Computed values

Q: What does r²SCAN give for Mg<sub>3</sub>O<sub>4</sub>Zn (space group Cmmm) (-2% biaxial strain in the (001) plane)?
A: The cell volume per atom is 9.1 Å^3/atom.

Task: estimate the GGA-PBEsol result for CFe<sub>2</sub>Ga<sub>2</sub>Y (space group P4/mmm) (+3% biaxial strain in the (001) plane).
Answer: cell volume per atom 13.7 Å^3/atom